First-principles data

Task: estimate the r2SCAN result for Co substituting for Si at the coincidence interface of C54 TiSi2(001) with Ti-terminated TiN(111) (one solute atom per 1.38 nm², matched at 7:19 surface cells, rotated by 4.2°, TiN strained by -3.1% and -3.6%, with a the shortest axis and c the longest) (remark: not checked against measurements; an idealized interface, with no sites tried inside the TiN; may depend strongly on the coverage; the host has moments that may be an artifact; the interface was relaxed in a higher electronic state; the conductor would break within itself first).
Answer: E_seg^FS, substitutional solute from bulk TiSi2 to the TiSi2 fracture surface (negative = bound) -2.10 eV